Computed values

Task: estimate the r2SCAN+rVV10 result for SiH2I2 adsorbed on Ru(0001)-(2×2)-O with 0.25 ML O in hcp hollows (intact molecule, surface coverage 0.99 nm^-2) (remark: at best metastable, as a reacted form is lower in r2SCAN+rVV10).
Answer: net Bader charge on the adsorbate 0.41 e and work function change on adsorption 0.56 eV

Q: What does rev-vdW-DF2 give for BN(CH3)2/Mo(110)?
A: The net Bader charge on the adsorbate is -0.55 e, the work function change on adsorption (one adsorbate per 1.12 nm²) is -0.63 eV and the highest harmonic wavenumber of the adsorbate is 2995 cm-1.